Calculated properties

In experiments on unstrained BeO (P63mc), the band gap is 10.4 eV. GW (G0W0@r2SCAN) predicts that beta-beryllia (+2% biaxial strain in the (110) plane) has a calculated direct gap E$_{g}$,dir of 9.972 eV. HISS predicts that SrBaNa$_{2}$Sb$_{2}$ (P$\bar{4}$m2) has an elastic constant C$_{13}$ of 14.46 GPa, an elastic constant C$_{33}$ of 45.75 GPa, an elastic constant C$_{44}$ of 9.57 GPa, a polycrystalline Poisson's ratio ν (Hill average) of 0.293, a longitudinal acoustic velocity (polycrystalline average) of 3.356 km/s and a transverse elastic wave velocity in the polycrystal of 1.817 km/s.